Simulation summary

At the RPBE-D3//r²SCAN+rVV10 level, SiMe2Cl2 adsorbed on Si(100)-(2×1), with one H on each dimer atom (non-dissociative adsorption, θ = 0.85 nm⁻²) (remark: not checked against measurements) shows an energy of adsorption, negative when adsorption is favorable of -0.30 eV.
According to RPA@PBEsol//r²SCAN+rVV10, pyridine adsorbed on α-cristobalite SiO2(101) with 4.9 Si-CH3 per nm² (non-dissociative adsorption, θ = 0.61 nm⁻²) (remark: not checked against measurements) has an energy of adsorption, negative when adsorption is favorable of -0.27 eV.
According to RPA+rSE@PBEsol//r²SCAN+rVV10, AlMe2Cl adsorbed on amorphous HfO2 with 6.7 F per nm² (non-dissociative adsorption, θ = 0.84 nm⁻²) (remark: not checked against measurements; one small patch, and a learned potential made the glass; counts from the monomer, though the vapour can be largely dimers; the surface is metastable, as it has a lower form) has an energy of adsorption, negative when adsorption is favorable of -1.99 eV.
At the rev-vdW-DF2//r²SCAN+rVV10 level, BMe3 adsorbed on fluorinated α-Al2O3(0001), with 15.3 bridging F per nm² (non-dissociative adsorption, θ = 0.73 nm⁻²) (remark: not checked against measurements) shows an energy of adsorption, negative when adsorption is favorable of -0.28 eV.